Computed values

## YNbO4 [Imm2], (010) surface, 13.2 Å film
HSE06@PBE results
E_vac − E_CBM: 2.38 eV

## PbFCl-type BaBrF
PBEsol results
lattice parameter a: 4.455 Å
lattice constant c: 7.381 Å
lab value: a = 4.508, c = 7.441 Å (PbFCl type, single crystal, X-ray diffraction)

## trigonal C2SiSn [P3m1], V_C⁰ center (site 4 of 6), cell size N_atoms = 36
HSE06 results
calculated max. energy gap near EF: 0.237 eV
calculated ε(lowest unoccupied) − ε(highest occupied): 0.237 eV
total magnetization of the cell: 0.014 Bohr magnetons
maximum atom-resolved spin moment: 0.002 Bohr magnetons

## monoclinic HfS4Zr [P2/m], 2D form, thickness 1 layer
PBE+D3(BJ) results
average nearest-neighbor distance: 2.544 Å
thickness t measured between outermost atomic centres: 2.919 Å
lattice parameter a: 3.629 Å
unit-cell edge length b: 6.283 Å